First-principles data

compound, space group, case, method, remark, result
Ag adatom on Re(0001), -, -, transition-state theory on r2SCAN+rVV10, "this method missed its lab check on barriers; only a scale, as the barrier is under 3 kT", "rate constant k_hop(250 °C) per path, easiest direction 1.1e+11 s⁻¹; rate constant k_hop(400 °C) per path, easiest direction 1.9e+11 s⁻¹"
"Zr-substituted BaZrO3 perovskite (1 Zr replacing Ba, 1 Ba vacancy, 8-f.u. cell)", -, "lowest-energy arrangement found, fully relaxed cell, space group Pmm2, pseudocubic a ≤ b ≤ c", DFT-PBEsol, not checked against measurements; includes local shifts around the defects, average a-axis polar displacement of zirconium atoms 0.000 Å; avg. Zr polar shift ∥ b 0.000 Å; mean Zr polar displacement along the c axis 0.182 Å
elemental silicon, No. 227, "ordered alloy formed by replacing 1 out of every 16 Si atoms with N, Si15N (R3m), uncharged cell, stretched in the [111] direction with all other strains free to relax", DFT (r2SCAN), "run without spin, though a magnetic state lies lower at the highest stress; the cell distorts with no load, and only one orientation of that was followed", interatomic distance for the most elongated Si–Si neighbor pair under 12.5% tensile strain 2.598 Å; interatomic distance for the most elongated Si–Si neighbor pair under 15% tensile strain 2.676 Å; interatomic distance for the most elongated Si–Si neighbor pair under 17.5% tensile strain 2.781 Å; interatomic distance for the most elongated Si–Si neighbor pair under 20% tensile strain 2.911 Å
bulk InN (P63mc) in which tin occupies 6.25% of the indium positions (impurity density 2.0×10²¹ cm⁻³), -, "non-SOC calculation, ordered array of neutral impurities, host at its undoped r2SCAN lattice constants", DFT (r2SCAN), not checked against measurements, "VBM energy of the doped crystal relative to the pristine VBM, after alignment at the host cores -0.058 eV; valence-band-edge spectral weight after doping 90 %; tin character of the valence band edge 0.3 %"
the reaction Rh(C2H4)2(acac)(g) + 43/6 O3(g) → Rh(s) + 7 CO2(g) + 2 CO(g) + 15/2 H2O(g), -, acac: acetylacetonate, ωB97M(2) with measured sublimation enthalpies, the same calculation in ωB97M-V missed its lab check, ΔH(298 K) of reaction -59.23 eV
InGaZnO4 (amorphous), -, "O atom (bonded to 2 In and 2 Ga; 2.86 Å from the defect) (the lower in coupling of 2 such) at an O vacancy with one H 3.5 Å away (charge -1; as H on metal; the missing O was bonded to 3 In and 1 Zn; the metals nearest to the vacant site are Zn at 1.5 Å, Zn at 1.7 Å, Zn at 1.8 Å, Zn at 2.4 Å and Zn at 3.2 Å)", HSE06 on r2SCAN geometries, "such values missed their lab check; a learned potential made the glass; metals trap two of the electrons, and in HSE06 such forms are almost never as stable as charge +1; includes a lasting rearrangement of the glass", electric quadrupole coupling constant C_Q of the O-17 nucleus -3.21 MHz
"partially Cl-substituted Ge(110):H (one H per top Ge atom, 4.4 H nm⁻² exchanged for Cl)", -, surface unit cell of 1.36 nm², r2SCAN+rVV10, -, "mean net atomic charge (Bader) before modification, surface Ge that gains 1 added Cl neighbors 0.31 e; mean atoms-in-molecules (AIM) Bader charge after the modification for surface Ge having 1 added Cl in its coordination shell 0.46 e; d_bb(Ge–Ge), mean over intact back bonds, before modification, surface Ge bonded to 1 added Cl 2.433 Å; ⟨d(Ge–Ge)⟩ of the intact back bonds after modification for surface Ge bonded to 1 of the added Cl atoms 2.427 Å"
a shorted capacitor of polar (Pca21) Hf0.5Zr0.5O2 (001) between RuAl(110) electrodes, -, "8 cation planes thick, ordered alloy, CsCl-type RuAl strained to fit the film, abrupt single-domain model, polarization counted from cubic fluorite, with 1/2 F added for each outermost cation at its top interface, polarized away from the top interface", TASK on r2SCAN+rVV10 geometries, not checked against measurements, electron barrier shift ΔΦ_e at the upper interface (nonstoichiometric minus stoichiometric) -0.19 eV